{"compound": "tetragonal Mn2CoO4", "space_group": "No. 141", "system": "at 600 K", "method": "r2SCAN+U", "upper cut-off frequency enclosing 50% of the integrated spectral thermal conductivity κ(ω) [cm⁻¹]": 76, "upper cut-off frequency enclosing 90% of the integrated spectral thermal conductivity κ(ω) [cm⁻¹]": 261}
{"compound": "monoclinic AlCuTeSe", "space_group": "No. 9", "system": "at 300 K", "method": "DFT-r2SCAN", "upper cut-off frequency enclosing 50% of the integrated spectral thermal conductivity κ(ω) [cm⁻¹]": 32, "upper cut-off frequency enclosing 90% of the integrated spectral thermal conductivity κ(ω) [cm⁻¹]": 72}
{"compound": "orthorhombic AlFeO3", "space_group": "No. 33", "system": "at 300 K", "method": "r2SCAN+U", "upper cut-off frequency enclosing 50% of the integrated spectral thermal conductivity κ(ω) [cm⁻¹]": 81, "upper cut-off frequency enclosing 90% of the integrated spectral thermal conductivity κ(ω) [cm⁻¹]": 194}
{"compound": "Ag2PbO2", "space_group": "C2/c", "system": "at 300 K", "method": "DFT-r2SCAN", "upper cut-off frequency enclosing 50% of the integrated spectral thermal conductivity κ(ω) [cm⁻¹]": 36, "upper cut-off frequency enclosing 90% of the integrated spectral thermal conductivity κ(ω) [cm⁻¹]": 271}
{"compound": "orthorhombic Pd3K2S4", "space_group": "No. 70", "system": "at 300 K", "method": "DFT-r2SCAN", "upper cut-off frequency enclosing 50% of the integrated spectral thermal conductivity κ(ω) [cm⁻¹]": 84, "upper cut-off frequency enclosing 90% of the integrated spectral thermal conductivity κ(ω) [cm⁻¹]": 160}
{"compound": "Ba2AgPtO6", "space_group": "I4/m", "system": "at 300 K", "method": "DFT-r2SCAN", "upper cut-off frequency enclosing 50% of the integrated spectral thermal conductivity κ(ω) [cm⁻¹]": 43, "upper cut-off frequency enclosing 90% of the integrated spectral thermal conductivity κ(ω) [cm⁻¹]": 231}
{"compound": "triclinic Ba2B2O5", "space_group": "No. 2", "system": "at 300 K", "method": "DFT-r2SCAN", "upper cut-off frequency enclosing 50% of the integrated spectral thermal conductivity κ(ω) [cm⁻¹]": 34, "upper cut-off frequency enclosing 90% of the integrated spectral thermal conductivity κ(ω) [cm⁻¹]": 112}
{"compound": "double perovskite CrCa2SbO6", "system": "at 300 K", "method": "r2SCAN+U", "upper cut-off frequency enclosing 50% of the integrated spectral thermal conductivity κ(ω) [cm⁻¹]": 87, "upper cut-off frequency enclosing 90% of the integrated spectral thermal conductivity κ(ω) [cm⁻¹]": 216}
{"compound": "orthorhombic SrMn3P3O12", "space_group": "No. 74", "system": "at 600 K", "method": "r2SCAN+U", "upper cut-off frequency enclosing 50% of the integrated spectral thermal conductivity κ(ω) [cm⁻¹]": 60, "upper cut-off frequency enclosing 90% of the integrated spectral thermal conductivity κ(ω) [cm⁻¹]": 343}
{"compound": "SrNb2O4", "space_group": "Pbcm", "system": "at 600 K", "method": "DFT-r2SCAN", "upper cut-off frequency enclosing 50% of the integrated spectral thermal conductivity κ(ω) [cm⁻¹]": 153, "upper cut-off frequency enclosing 90% of the integrated spectral thermal conductivity κ(ω) [cm⁻¹]": 293}
{"compound": "SrSO3", "space_group": "P21/m", "system": "at 300 K", "method": "DFT-r2SCAN", "upper cut-off frequency enclosing 50% of the integrated spectral thermal conductivity κ(ω) [cm⁻¹]": 72, "upper cut-off frequency enclosing 90% of the integrated spectral thermal conductivity κ(ω) [cm⁻¹]": 184}
{"compound": "CuAl2-type FeGe2", "system": "at 600 K", "method": "DFT-r2SCAN", "upper cut-off frequency enclosing 50% of the integrated spectral thermal conductivity κ(ω) [cm⁻¹]": 78, "upper cut-off frequency enclosing 90% of the integrated spectral thermal conductivity κ(ω) [cm⁻¹]": 197}
{"compound": "MgWO4", "space_group": "P2/c", "system": "at 300 K", "method": "DFT-r2SCAN", "upper cut-off frequency enclosing 50% of the integrated spectral thermal conductivity κ(ω) [cm⁻¹]": 62, "upper cut-off frequency enclosing 90% of the integrated spectral thermal conductivity κ(ω) [cm⁻¹]": 263}
{"compound": "orthorhombic CuKS", "space_group": "No. 62", "system": "at 300 K", "method": "r2SCAN+rVV10", "upper cut-off frequency enclosing 50% of the integrated spectral thermal conductivity κ(ω) [cm⁻¹]": 34, "upper cut-off frequency enclosing 90% of the integrated spectral thermal conductivity κ(ω) [cm⁻¹]": 81}
{"compound": "monoclinic ordered Hg0.5Cd0.5O", "space_group": "No. 12", "system": "at 300 K", "method": "DFT-r2SCAN", "upper cut-off frequency enclosing 50% of the integrated spectral thermal conductivity κ(ω) [cm⁻¹]": 40, "upper cut-off frequency enclosing 90% of the integrated spectral thermal conductivity κ(ω) [cm⁻¹]": 111}
{"compound": "hexagonal SmPO4", "system": "at 300 K", "method": "DFT-r2SCAN", "upper cut-off frequency enclosing 50% of the integrated spectral thermal conductivity κ(ω) [cm⁻¹]": 57, "upper cut-off frequency enclosing 90% of the integrated spectral thermal conductivity κ(ω) [cm⁻¹]": 172}
{"compound": "triclinic VSnMg2O6", "space_group": "No. 1", "system": "at 600 K", "method": "r2SCAN+U", "upper cut-off frequency enclosing 50% of the integrated spectral thermal conductivity κ(ω) [cm⁻¹]": 78, "upper cut-off frequency enclosing 90% of the integrated spectral thermal conductivity κ(ω) [cm⁻¹]": 229}
{"compound": "hexagonal Gd3WO9B", "space_group": "No. 173", "system": "at 600 K", "method": "DFT-r2SCAN", "upper cut-off frequency enclosing 50% of the integrated spectral thermal conductivity κ(ω) [cm⁻¹]": 46, "upper cut-off frequency enclosing 90% of the integrated spectral thermal conductivity κ(ω) [cm⁻¹]": 193}
{"compound": "alpha-PbO2-type MgF2", "system": "at 300 K", "method": "DFT-r2SCAN", "upper cut-off frequency enclosing 50% of the integrated spectral thermal conductivity κ(ω) [cm⁻¹]": 123, "upper cut-off frequency enclosing 90% of the integrated spectral thermal conductivity κ(ω) [cm⁻¹]": 315}
{"compound": "CeNbO4", "space_group": "C2/c", "system": "at 600 K", "method": "r2SCAN+U", "upper cut-off frequency enclosing 50% of the integrated spectral thermal conductivity κ(ω) [cm⁻¹]": 72, "upper cut-off frequency enclosing 90% of the integrated spectral thermal conductivity κ(ω) [cm⁻¹]": 415}
{"compound": "In6IrO12", "space_group": "R-3", "system": "at 300 K", "method": "DFT-r2SCAN", "upper cut-off frequency enclosing 50% of the integrated spectral thermal conductivity κ(ω) [cm⁻¹]": 48, "upper cut-off frequency enclosing 90% of the integrated spectral thermal conductivity κ(ω) [cm⁻¹]": 155}
{"compound": "triclinic Au2PtF8", "space_group": "No. 2", "system": "at 300 K", "method": "r2SCAN+rVV10", "upper cut-off frequency enclosing 50% of the integrated spectral thermal conductivity κ(ω) [cm⁻¹]": 38, "upper cut-off frequency enclosing 90% of the integrated spectral thermal conductivity κ(ω) [cm⁻¹]": 127}
{"compound": "rhombohedral Co3ZnO7", "space_group": "No. 148", "system": "at 600 K", "method": "r2SCAN+U", "upper cut-off frequency enclosing 50% of the integrated spectral thermal conductivity κ(ω) [cm⁻¹]": 80, "upper cut-off frequency enclosing 90% of the integrated spectral thermal conductivity κ(ω) [cm⁻¹]": 208}
{"compound": "Sr2Pd2In", "space_group": "C2/c", "system": "at 300 K", "method": "DFT-r2SCAN", "upper cut-off frequency enclosing 50% of the integrated spectral thermal conductivity κ(ω) [cm⁻¹]": 43, "upper cut-off frequency enclosing 90% of the integrated spectral thermal conductivity κ(ω) [cm⁻¹]": 97}
{"compound": "triclinic Pb2K6O5", "space_group": "No. 2", "system": "at 300 K", "method": "DFT-r2SCAN", "upper cut-off frequency enclosing 50% of the integrated spectral thermal conductivity κ(ω) [cm⁻¹]": 26, "upper cut-off frequency enclosing 90% of the integrated spectral thermal conductivity κ(ω) [cm⁻¹]": 92}
{"compound": "layered perovskite NiRb2F4", "system": "at 300 K", "method": "r2SCAN+U", "upper cut-off frequency enclosing 50% of the integrated spectral thermal conductivity κ(ω) [cm⁻¹]": 40, "upper cut-off frequency enclosing 90% of the integrated spectral thermal conductivity κ(ω) [cm⁻¹]": 161}
{"compound": "SrMgO2", "space_group": "Pnma", "system": "at 300 K", "method": "DFT-r2SCAN", "upper cut-off frequency enclosing 50% of the integrated spectral thermal conductivity κ(ω) [cm⁻¹]": 83, "upper cut-off frequency enclosing 90% of the integrated spectral thermal conductivity κ(ω) [cm⁻¹]": 325}
{"compound": "monoclinic ZrCu2Ca2S5", "space_group": "No. 12", "system": "at 300 K", "method": "DFT-r2SCAN", "upper cut-off frequency enclosing 50% of the integrated spectral thermal conductivity κ(ω) [cm⁻¹]": 49, "upper cut-off frequency enclosing 90% of the integrated spectral thermal conductivity κ(ω) [cm⁻¹]": 161}
{"compound": "ZnTiN2", "space_group": "I-42d", "system": "at 600 K", "method": "DFT-r2SCAN", "upper cut-off frequency enclosing 50% of the integrated spectral thermal conductivity κ(ω) [cm⁻¹]": 71, "upper cut-off frequency enclosing 90% of the integrated spectral thermal conductivity κ(ω) [cm⁻¹]": 147}
{"compound": "orthorhombic CrIn2S4", "space_group": "No. 74", "system": "at 300 K", "method": "DFT-r2SCAN", "upper cut-off frequency enclosing 50% of the integrated spectral thermal conductivity κ(ω) [cm⁻¹]": 37, "upper cut-off frequency enclosing 90% of the integrated spectral thermal conductivity κ(ω) [cm⁻¹]": 107}
{"compound": "NiSnF6", "space_group": "R-3", "system": "at 600 K", "method": "r2SCAN+U", "upper cut-off frequency enclosing 50% of the integrated spectral thermal conductivity κ(ω) [cm⁻¹]": 62, "upper cut-off frequency enclosing 90% of the integrated spectral thermal conductivity κ(ω) [cm⁻¹]": 150}
{"compound": "CaSn(BO3)2", "space_group": "R-3", "system": "at 600 K", "method": "DFT-r2SCAN", "upper cut-off frequency enclosing 50% of the integrated spectral thermal conductivity κ(ω) [cm⁻¹]": 83, "upper cut-off frequency enclosing 90% of the integrated spectral thermal conductivity κ(ω) [cm⁻¹]": 206}